Simulation summary

r²SCAN gives an O atom (bonded to 3 In and 1 Zn; 3.04 Å from the defect) at an O vacancy holding one H (charge +1; as H on metal; the missing O was bonded to 1 In and 3 Zn; nearest metals Zn at 1.9 Å, Zn at 2.0 Å, In at 2.3 Å, Zn at 2.4 Å and Zn at 3.1 Å) in amorphous In-Zn mixed oxide with a molar In-to-Zn ratio of 1:3 (remark: not checked against measurements; a learned potential made the glass; without the cell's charged background, about 0.2 eV higher per unit of positive charge; with the core hole its sign may differ) an initial-state O 1s binding-energy shift (relative to its element's mean in the defect-free film) of 0.12 eV and an initial-state O 1s binding-energy shift (relative to the same atom without the defect) of 0.07 eV.

r²SCAN-D4//ωB97X-D3(BJ) gives the electron-attachment-induced fragmentation of vapor-phase MgClBr into MgCl⁻ and neutral Br (remark: not checked against measurements) a thermochemical threshold energy at 0 K of 2.71 eV.

HSE06 gives interstitial O in amorphous In-Ga-Zn oxide (In:Ga:Zn = 5:1:6) (at a site where it rests at charge 0 as a peroxide ion, with O bonded to Zn at 2.00 Å, In at 2.18 Å, and O bonded to Zn at 2.05 Å, In at 2.20 Å, In at 2.34 Å) (remark: a learned potential made the glass; not checked against measurements, and a related check on crystals missed; a single hole may be bound too weakly; one site in one model; includes a lasting rearrangement of the glass) an effective correlation energy U of -0.70 eV.

B3LYP-D4/C-PCM gives the third transition state in the aqueous cleavage of the Si-Si bond of SiH(SiH3)F-SiH3 (a cluster model of silicon) by OH⁻ (3 further explicit waters, etchant at 1 mol/L, associative path; at this point: H transfer) a Si-Si distance (bond to the leaving group) of 4.026 Å and a magnitude of the imaginary frequency of 789 cm-1.

LAK on r²SCAN geometries predicts that Si3Ge (P-4m2) with B on 4.17% of the Si sites (1.5×10²¹ cm⁻³) (ordered alloy, periodic array of neutral dopants, site beside 4 Si, at the undoped r2SCAN lattice, site symmetry -42m, no spin-orbit coupling) (remark: not checked against measurements; another form is close in energy, and other methods may prefer it) has a Fermi level below the valence band edge of 0.423 eV and a Fermi level below the conduction band edge of 1.255 eV.

r²SCAN-D4//ωB97X-D3(BJ) predicts that gaseous ZrCp2Cl (name: chlorobis(cyclopentadienyl)zirconium) (remark: not checked against measurements; a ground state's spin is unsure) has an adiabatic electron affinity of 0.48 eV and an anion vertical detachment energy of 0.57 eV.

scalar-relativistic PBE0 gives a two-atom system of uncharged Ti and I in free space (lowest-lying state found, measured from the free-atom dissociation limit) (remark: not checked against measurements) an interaction energy (0.25 Å apart) of 11736.3 eV, an interaction energy (0.3 Å apart) of 7553.4 eV, an interaction energy (0.35 Å apart) of 5102.2 eV, an interaction energy (0.4 Å apart) of 3588.6 eV, an interaction energy (0.45 Å apart) of 2611.2 eV and an interaction energy (0.5 Å apart) of 1935.9 eV.

r²SCAN ΔSCF on r²SCAN+rVV10 geometries gives a Si atom (in C3H9Si; bonded to 3 C, and to Al of the surface) of the adsorbed product of the step SiMe3(NMe2) → SiMe3* + NMe2* on bare (111)-oriented aluminum surface (0.91 nm⁻² coverage) (remark: its lab check passed, but had no case like this; the product may have lower forms) a core-level Si 2p3/2 binding energy (from the Fermi level, calibrated to one measured line) of 99.28 eV.

ωB97M-V//r²SCAN+rVV10 gives acetylacetone (enol) adsorbed on α-quartz SiO2(0001) with 9.7 geminal silanols per nm² (coverage 0.70 × 10¹⁴ cm⁻², molecular state) (remark: the same calculation in r2SCAN+rVV10 missed its lab check) an adsorption energy (negative if bound) of -0.65 eV.

harmonic transition-state theory on r²SCAN+rVV10//rev-vdW-DF2 gives the reaction Hf(CH3)2(Cp)* → Hf(CH3)(Cp)* + CH3* on Si-terminated HfSi(210) (axes b < c < a) (remark: the same calculation in rev-vdW-DF2 missed its lab check on barriers) a log10 of the forward rate constant in s⁻¹ (200 °C) of 3.7, a log10 of the forward rate constant in s⁻¹ (300 °C) of 5.3, a log10 of the forward rate constant in s⁻¹ (400 °C) of 6.4 and a log10 of the backward rate constant in s⁻¹ (300 °C, per site at unit coverages) of 8.7.

LAK on r²SCAN geometries predicts that an H atom (of a hydroxyl; nearest O at 1.027 and 1.53 Å; its O has Zn at 2.09 Å (which has 4 O), In at 2.18 Å (5 O), In at 2.23 Å (5 O)) at interstitial H (charge +1; as a hydroxyl; nearest metals In at 2.4 Å, In at 2.6 Å, Zn at 2.8 Å, Zn at 2.8 Å and Ga at 2.8 Å) in a-InGaZnO4 model prepared by cooling at 270 K/ps (remark: such values missed their lab check, which had only other elements; a learned potential made the glass) has a quadrupole coupling C_Q of ²H of 0.137 MHz and a field-gradient asymmetry η of 0.10.

r²SCAN+rVV10 gives the reaction Si-O + NH3 → Si-NH2 + H-O of one molecule with one Si-O bond in organosilicate glass (SiCOH) with CH2 as a quarter of its bridges (modelled as Si32C16O48H32) (at one 1.62 Å bond picked for a low transition state, with the attacked Si bonded to 4 O, and the leaving O to 2 Si at an angle of 135° to the bond) (remark: barely checked against measurements; the glass is a bond-switching model; probably about 0.2 eV too low, to judge by coupled cluster on molecules) a transition-state energy (relative to the free gas and the empty glass) of 1.17 eV and an activation barrier (from the molecule's lowest state beside the bond) of 1.38 eV.

RPBE-D3//r²SCAN+rVV10 predicts that acetylacetone (enol) adsorbed on bare hexagonal La2O3(0001) (coverage 0.83 × 10¹⁴ cm⁻², molecular state) (remark: at best metastable, as a reacted form is lower in r2SCAN+rVV10) has an adsorption energy (negative if bound) of -0.79 eV.

RPBE on r²SCAN+rVV10 geometries gives one Li atom on suspended single-layer 1H-MoTe2 containing one Mo vacancy (remark: not checked against measurements; a trap on the path costs more to leave; assumes that the spin changes freely; leaving the opening costs more) a barrier to pass through the sheet from where it lands of 0.35 eV.

rev-vdW-DF2 predicts that CH3* on Al/Rh-terminated RhAl(110) (1.01 nm² surface supercell) has a work function (5.9 per nm²) of 4.50 eV, a mean Bader charge per adsorbate (5.9 per nm²) of -0.33 e, a work function (7.9 per nm²) of 4.65 eV, a mean Bader charge per adsorbate (7.9 per nm²) of -0.24 e, a work function (8.9 per nm²) of 4.30 eV and a mean Bader charge per adsorbate (8.9 per nm²) of -0.35 e.

ωB97M-V//ωB97X-D3(BJ) gives the gas-phase dissociation POBr2⁻ → POBr⁻ + Br (remark: not checked against measurements) a dissociation energy at 0 K of 3.29 eV.